{"formula": "WMo2VTe8", "sg": "Pm", "xc": "DFT-LDA", "density of states within about 0.4 eV of the Fermi level [states/eV per atom]": 0.366}
{"formula": "orthorhombic tantalum tungsten molybdenum selenide (Ta₂WMoSe₈)", "sg": "Pmm2", "case": "+3.6% biaxial strain parallel to (010), zero out-of-plane strain", "xc": "DFT-LDA", "remark": "doubtful", "density of states within about 0.4 eV of the Fermi level [states/eV per atom]": 0.467}
{"formula": "V2Al5", "sg": "P4/mbm", "case": "+1% biaxial strain in the (001) plane, other dimensions held", "xc": "DFT (PBE)", "density of states within about 0.4 eV of the Fermi level [states/eV per atom]": 0.612}
{"formula": "Zr3Cu2Zn", "sg": "Fd-3m", "case": "at 9 GPa", "xc": "DFT-LDA", "density of states within about 0.4 eV of the Fermi level [states/eV per atom]": 0.924}
{"formula": "orthorhombic FePtPd₆ intermetallic", "sg": "Cmcm", "case": "lattice fixed to that of FePtNi₆", "xc": "DFT (PBEsol)", "density of states within about 0.4 eV of the Fermi level [states/eV per atom]": 0.995, "spin polarisation near the Fermi level [%]": -9.75, "largest spin moment on one atom [μB]": 2.843}
{"formula": "rhombohedral Zr₇Co₆ intermetallic", "sg": "R3̄m", "case": "lattice fixed to that of Nb₇Co₆", "xc": "DFT (PBEsol)", "density of states within about 0.4 eV of the Fermi level [states/eV per atom]": 0.884}
{"formula": "orthorhombic CsTeSeO₆", "sg": "Imma", "xc": "rev-vdW-DF2", "density of states within about 0.4 eV of the Fermi level [states/eV per atom]": 0.092}
{"formula": "trigonal Hf₃Ti₂Se₆Te₄", "sg": "P3m1", "xc": "SCAN", "density of states within about 0.4 eV of the Fermi level [states/eV per atom]": 0.240}
{"formula": "one-dimensional long-period superstructure PdCu₃", "sg": "P4/mmm", "xc": "DFT-LDA", "density of states within about 0.4 eV of the Fermi level [states/eV per atom]": 0.278}
{"formula": "orthorhombic titanium platinum nickel silicide (TiPtNi₂Si₈)", "sg": "Cmmm", "xc": "LDA (VWN)", "density of states within about 0.4 eV of the Fermi level [states/eV per atom]": 0.419}
{"formula": "Fe9PtPd2", "sg": "P4/mmm", "case": "+1% biaxial strain in the (001) plane, other dimensions held", "xc": "DFT (PBEsol)", "density of states within about 0.4 eV of the Fermi level [states/eV per atom]": 1.128, "spin polarisation near the Fermi level [%]": -52.02, "largest spin moment on one atom [μB]": 2.691, "energy relative to the unstrained cell [meV/atom]": 2.996, "mean in-plane stress, positive in tension [GPa]": 4.018}
{"formula": "orthorhombic tantalum niobium nitride (TaNbN₂)", "sg": "Pmmn", "xc": "DFT (PBE)", "density of states within about 0.4 eV of the Fermi level [states/eV per atom]": 0.180}
{"formula": "ZrTiN2", "sg": "P2/m", "case": "-1.2% uniaxial strain along [001]", "xc": "DFT-LDA", "density of states within about 0.4 eV of the Fermi level [states/eV per atom]": 0.369}
{"formula": "tetragonal MnCd₃ intermetallic", "sg": "P4/mmm", "xc": "DFT (PBE)", "density of states within about 0.4 eV of the Fermi level [states/eV per atom]": 0.523, "largest spin moment on one atom [μB]": 3.692}
{"formula": "orthorhombic tungsten molybdenum nitride (WMoN₂)", "sg": "Imm2", "xc": "DFT (PBE)", "density of states within about 0.4 eV of the Fermi level [states/eV per atom]": 0.555}
{"formula": "trigonal hafnium zirconium nitride (HfZrN₂)", "sg": "P3m1", "xc": "WC", "density of states within about 0.4 eV of the Fermi level [states/eV per atom]": 0.262}